Simulation summary

| Compound | Case | Functional | Remark | Reaction energy for chemisorption from the gas, with reaction at the surface (negative = exothermic) [eV] |
|---|---|---|---|---|
| HCl adsorption on GaN(10-10) bearing Ga–NH2 and N–H terminations, one per top atom | coverage 1.01 per nm², reacted: split into Cl (unbound) and H (on N), 1 Cl-H bond opened | rev-vdW-DF2//r2SCAN+rVV10 | not checked against measurements; other products may be lower | -1.52 |
| OH adsorbed on β-Si3N4(0001) with 6.0 OH and 6.0 NH per nm² | coverage 0.67 per nm², reacted: OH2 (with H from the surface, unbound) | rev-vdW-DF2//r2SCAN+rVV10 | not checked against measurements; the surface is metastable, as it has a lower form; other products may be lower | -1.60 |